Calculated properties

DFT-PBEsol run on Ta5V (Cmmm, no. 65) finished: net spin moment = 0.00 Bohr magnetons per atom
Boltzmann equation in r2SCAN, with In's mass set to 45 run on ordered Sc1.5In0.5N (P63/mmc, no. 194), temperature: 300, mass of: In, mass: 45.0 finished: mean relative phonon linewidth at 300 K (BTE, r2SCAN, one element's mass changed) = 0.73 %, relative coherence contribution to the lattice thermal conductivity at 300 K (BTE, r2SCAN, one element's mass changed) = 0.89 %, relative weight of four-phonon processes in the scattering of heat-conducting phonons at 300 K after changing the mass of one atomic species (r2SCAN Boltzmann transport) = 7.1 %, mean free path above which phonons carry half of the heat at 300 K (Boltzmann transport equation, r²SCAN, altered mass for one element) = 25.4 nm
HSE06+D3 run on Cu2Se3 (Fdd2) finished: mean atomic volume = 19.4 Å^3/atom
DFT (r2SCAN) run on Fe7Ni (Im-3m, no. 229) finished: width of the photon-energy interval showing hyperbolic behaviour = 0.00 eV, C*ab = 4, CIELAB L* = 79, colour coordinate a* = 0.00, CIELAB yellow-blue coordinate b* = 4, minimum plasma frequency over polarization directions = 5.92 eV
DFT (r2SCAN) run on lacunar spinel AlMo4S8 (F-43m, no. 216), (311) slab finished: surface formation energy = 0.76 J m⁻²
Meep, on r2SCAN+rVV10 run on Ni6SbSn2 (I4mm, no. 107) finished: wire grid polarizer contrast ratio at 365 nm = 23.7 dB, TM transmittance of the wire-grid polarizer at 365 nm = 65 %
DFT (r2SCAN) run on MnPt2Se6 (P-31m, no. 162) finished: volumetric mass density = 7.28 g/cm^3, ΔE vs. competing phases = 19 meV/atom, E_coh = 3.82 eV atom⁻¹
DFT (r2SCAN) run on Hf2Cr2C3 (C2/m) finished: bulk modulus B = 194 GPa
Meep, on r2SCAN run on Ni2Ru (C2/m, no. 12) finished: contrast of the reticle's dense line/space pattern = 93.3 %, mask ΔBF between two pitches = 12.0 nm
DFT (r2SCAN) run on CoGaHf4 (P4/mcc, no. 124) finished: volumetric mass density = 12.40 g/cm^3, ΔE vs. competing phases = 51 meV/atom, E_coh = 5.82 eV atom⁻¹, total density of states (TDOS) at EF = 1.20 per eV per atom
DFT (r2SCAN) run on α-magnesium nitride finished: a-axis lattice thermal conductivity at 300 K (r2SCAN, phonon BTE) = 14.47 W m⁻¹ K⁻¹, BTE-calculated b-direction phonon thermal conductivity κph at 300 K in r2SCAN = 14.47 W m⁻¹ K⁻¹, lattice thermal conductivity along [001] at 300 K obtained by solving the BTE with r2SCAN force constants = 14.47 W m⁻¹ K⁻¹, Λ50 at 300 K (phonon BTE, r2SCAN) = 68.6 nm, r2SCAN-BTE orientationally averaged lattice thermal conductivity at 300 K in the isotopically pure limit = 14.93 W m⁻¹ K⁻¹, four-phonon contribution to the total scattering rate of heat-carrying phonons at 300 K (BTE, r2SCAN) = 1.7 %
DFT (r2SCAN) run on GaS2Y3 (Immm, no. 71), (010) slab finished: workfunction = 3.27 eV
r2SCAN+rVV10 run on In2MgTi (P4/mmm, no. 123) finished: mean atomic volume = 20.0 Å^3/atom
DFT (r2SCAN) run on BaGa(BO3)F2 (P63/m), (10-10) surface finished: surface formation energy = 0.91 J m⁻²
hybrid DFT (HSE06) run on Na2TlCl3 (P-3m1) finished: calculated energy band gap = 4.22 eV
DFT (r2SCAN) run on LuMn6Sn6 (P6/mmm, no. 191) finished: shear modulus = 50 GPa, Young's modulus E = 119 GPa
r2SCAN+rVV10 run on Ho2MgSn2 (P4/mbm, no. 127) finished: mean atomic volume = 25.6 Å^3/atom
DFT (r2SCAN) run on Ta4CoC2 (P63/mmc) finished: maximum local magnetic moment = 1.59 Bohr magnetons, saturation magnetic polarisation Js = 0.00 T, unsigned degree of spin polarisation at EF = 0.00 %, E(lowest non-FM order) − E(FM) = -21 meV per magnetic atom
r2SCAN+rVV10 run on In4Tl (I4/m, no. 87) finished: net spin moment = 0.00 Bohr magnetons per atom
DFT (r2SCAN) run on Cd2MnO6Sn (R3, no. 146) (remark: without LO-TO splitting) finished: highest Γ-point phonon frequency = 641 cm⁻¹
DFT (r2SCAN) run on Nb3C2 (Fddd), (102) surface finished: workfunction = 3.61 eV
strained cells' stresses (r2SCAN+rVV10) run on Al4SnSb2Te (I-42m) finished: P-wave modulus M as provided to AMSET = 91 GPa
hybrid DFT (HSE06) run on Ga4MnSe8Zn (P-4, no. 81) finished: calculated energy band gap = 2.59 eV
DFT (r2SCAN) run on YBO3 (yttrium borate) (Cmcm, no. 63), (100) slab finished: surface formation energy = 0.81 J m⁻²
DFT (r2SCAN) run on Sc5Se8 (C2/m, no. 12) finished: ħω_p (r²SCAN) = 1.99 eV, r2SCAN square-wire resistivity ρ (w = 8 nm, T = 300 K) = 99.2 uOhm cm, phonon contribution to the resistivity at 77 K (Ziman formula, r2SCAN meta-GGA) = 11.18 uOhm cm, τ_Drude (300 K, r2SCAN) = 17.2 fs, temperature coefficient of resistivity (TCR) due to electron-phonon scattering at 300 K, calculated with r2SCAN = 0.365 % per K, ρ_max/ρ_min over crystal directions = 1.79
Boltzmann equation in r2SCAN, with Na's mass set to 85.5 run on INaNiO6 (P312, no. 149), temperature: 300, grain: 20, mass of: Na, mass: 85.5 finished: relative coherence contribution to the lattice thermal conductivity at 300 K (BTE, r2SCAN, one element's mass changed) = 1.31 %, relative weight of four-phonon processes in the scattering of heat-conducting phonons at 300 K after changing the mass of one atomic species (r2SCAN Boltzmann transport) = 15.9 %, mean free path above which phonons carry half of the heat at 300 K (Boltzmann transport equation, r²SCAN, altered mass for one element) = 14.1 nm, lattice thermal conductivity along the a axis at 300 K from the Boltzmann transport equation in r2SCAN with the atomic mass of one element changed = 11.33 W m⁻¹ K⁻¹, b-axis lattice thermal conductivity at 300 K (BTE, r2SCAN) with the atomic mass of one element changed = 11.33 W m⁻¹ K⁻¹, κph ∥ c (300 K, phonon BTE, DFT-r2SCAN, modified mass for one element) = 1.71 W m⁻¹ K⁻¹
AMSET without the carriers' screening of phonons (r2SCAN's bands fitted to HSE06's, with spin-orbit coupling) run on chalcopyrite magnesium silicon arsenide finished: relative contribution of polar optical phonons to electron scattering in the pure crystal at 600 K = 94 %, thermoelectric power factor (PF) anisotropy ratio, best/worst axis, with electron doping optimised for the best axis (AMSET, T = 600 K) = 1.6, AMSET-calculated best-axis power factor (PF) at 600 K, maximized over electron concentration = 31.6 μW/(cm K²), n-type electrical conductivity from AMSET at a carrier density of 10¹⁹ cm⁻³ and T = 600 K = 123 S/cm, μn from AMSET at 600 K and 10¹⁹ electrons/cm³ = 76 cm²/Vs
AMSET without the carriers' screening of phonons (r2SCAN's bands fitted to HSE06's, with spin-orbit coupling) run on Mg3SeS2 (P-3m1), temperature: 600, bands: hse06, carriers: holes, doping: 19 finished: thermoelectric power from AMSET for 10¹⁹ holes/cm³ at 600 K = 354 uV/K, peak thermoelectric power factor (PF) for holes calculated with AMSET at 600 K = 2.1 μW/(cm K²), (S²σ)_max for hole doping along the highest-PF axis (AMSET, T = 600 K) = 3.1 μW/(cm K²), p-type power factor anisotropy at 600 K (AMSET, best-axis peak over worst-axis value at the same doping) = 28.6, figure of merit zT at 600 K and optimal hole doping, using an assumed value of κl = 0.10
DFT (r2SCAN) run on BrSTa (F-43m, no. 216) finished: volumetric mass density = 7.16 g/cm^3, ΔE vs. competing phases = 32 meV/atom, E_coh = 5.21 eV atom⁻¹
r2SCAN+U run on MnTeO3 (Pnma) finished: mean atomic volume = 13.1 Å^3/atom
strained cells' levels (r2SCAN, without spin-orbit coupling) run on Al2SnTe (I-42d, no. 122) finished: hole deformation potential = 1.2 eV
r2SCAN's bands fitted to HSE06's (with spin-orbit coupling) run on Lu2CdSe4 (Fd-3m) finished: HSE06+SOC band gap of the bands used = 1.34 eV